Computed values

With HSE12s, we obtain for the (010) facet of ordered Mg0.2Cd0.8Se in Cm, no. 8 (8.6 Å thin film) a calculated band gap of 2.54 eV.
With r2SCAN meta-GGA, we obtain for Ti replacing Cr (Ti_Cr) in hexagonal dichromium nitride (1/18 substitution) a ΔE_sub of -1.93 eV.
Calculations on the (010) facet of As3CuSn2 in Cc, no. 9 (6.2 Å thin film) with HSE06 hybrid DFT (remark: doubtful: it includes the strain energy of another functional's geometry) yield a surface energy of 0.61 J m⁻².
Calculations on the (001) facet of AsAuTe in C2/m, no. 12 (11.8 Å thin film) with PET-MAD-S 1.6 (machine-learned potential) yield a surface energy of 0.34 J m⁻².
With OFR2, we obtain for Nb substituting for Ta in TaIr in P4/mmm (12.5% Nb) a density of states within about 0.4 eV of the Fermi energy of 0.650 states/eV per atom.
With r2SCAN meta-GGA, we obtain for a neutral Ni-site vacancy (V_Ni) (site 2 of 5) in GeMoNi14 in P4/mmm, no. 123 (32-atom simulation cell) a density of states within about 0.4 eV of the Fermi energy of 0.956 states/eV per atom, a spin polarization near the Fermi level of -52.96 %, a net spin magnetisation per cell of 11.7 μ_B and a maximum local spin moment of 0.908 μ_B.
With HSE06 hybrid DFT, we obtain for Re substituting for Sn in rock-salt SnTe in Fm-3m (1 in 16) a maximum local spin moment of 0.802 μ_B.
With DFT (PBEsol), we obtain for Mn3Si4 in I4/mmm, no. 139 a calculated band gap of 0.00 eV.
Calculations on a neutral Ca-site vacancy (V_Ca) in AlCaCu in I4/mmm, no. 139 (30-atom simulation cell) with DFT (PBEsol) yield a density of states within about 0.4 eV of the Fermi energy of 0.440 states/eV per atom.
Calculations on Mn substituting for Fe in FeCo3Ni in R3m (1 in 7) with r2SCAN meta-GGA yield a density of states within about 0.4 eV of the Fermi energy of 0.807 states/eV per atom, a spin polarization near the Fermi level of -67.95 %, a net spin magnetisation per cell of 63.96 μ_B and a maximum local spin moment of 3.422 μ_B.
Calculations on Ir substituting for Bi in tetradymite-type Bi2Te2Se (1 in 14) with r²SCAN+rVV10 yield a cell length a of 4.278 Å, a lattice parameter c of 30.62 Å, an average distance from the impurity site to the 6 nearest atoms of 2.630 Å and a change in cell volume per atom of -1.917 %.
With r²SCAN+rVV10, we obtain for the (11-20) surface of MgY2CoO6 in R-3 (10.8 Å film) an electron affinity (EA) of 5.47 eV.
Calculations on a neutral I-site vacancy (V_I) (next to 1 Zr) in CuI6Zr in C2, no. 5 (relative to the pure elements, supercell of 32 atoms) with DFT-LDA (remark: doubtful: it includes the strain energy of another functional's geometry) yield a formation energy E_f of 1.10 eV.
With PET-MAD-S 1.6 (machine-learned potential), we obtain for Cu2Pt in P-3m1, no. 164 an average volume per atom of 13.0 Å3/atom.
Calculations on the (001) surface of RuPd2NiGe2 in P42/nmc (6.4 Å film) with DFT-LDA (remark: doubtful: it includes the strain energy of another functional's geometry) yield a surface energy of 1.51 J m⁻².
With r²SCAN+rVV10, we obtain for Ba5O14V5 in P-3m1, no. 164 a density of states within about 0.4 eV of the Fermi energy of 0.262 states/eV per atom, a spin polarization near the Fermi level of 96.74 % and a maximum local spin moment of 1.748 μ_B.
Calculations on Mo replacing Re (Mo_Re) in Li5N4Re in Pmmn, no. 59 (1/4 substitution) with DFT (PBEsol) yield a R at 589 nm of 18.79 %, a n(589 nm) of 2.530, an absorption index k at 589 nm of 0.016, a n(193 nm) of 2.209 and an absorption index k at 193 nm of 1.267.
With r²SCAN+D3(BJ)-ATM, we obtain for Bi substituting for Ir in Ca4IrO6 in R-3c (1 in 4) (remark: doubtful: it includes the strain energy of another functional's geometry) a ΔE_sub of 0.73 eV.
With DFT (PBEsol), we obtain for Ag2MgS3SiTe in Cm, no. 8 a formation energy per atom of -0.52 eV atom⁻¹.
Calculations on Mn replacing Ti (Mn_Ti) (site 1 of 2) in La2O9SiTi2 in C2/m, no. 12 (1/4 substitution) with r2SCAN meta-GGA yield a net spin magnetisation per cell of 3 μ_B and a maximum local spin moment of 2.591 μ_B.
With rVV10, we obtain for BrCl3Mo in C2/m, no. 12 a G_VRH of 10.13 GPa, a Hill Young's modulus EH of 26.55 GPa, a highest zone-center phonon frequency of the computed cell of 365.0 cm⁻¹, a MoBr4–MoCl4 mixing energy (C2/m endmembers as reference) of -1.560 meV/atom and an isotropic Poisson ratio (VRH) of 0.311.
Calculations on the (110) facet of Ba2O6SeSr in Fm-3m, no. 225 (11.8 Å thin film) with HSE06 hybrid DFT yield a calculated minimum direct band gap of 3.171 eV.
With HSE06 hybrid DFT, we obtain for MgInCl3 in Pm-3m a calculated widest gap in the density of states around EF of 4.369 eV and a calculated energy of the lowest unoccupied state relative to the highest occupied state of 4.369 eV.
Calculations on I substituting for Se (6-fold site) in YSc6Se8 in I4/mmm (1 in 16) with HSE06 hybrid DFT yield a density of states within about 0.4 eV of the Fermi energy of 0.267 states/eV per atom.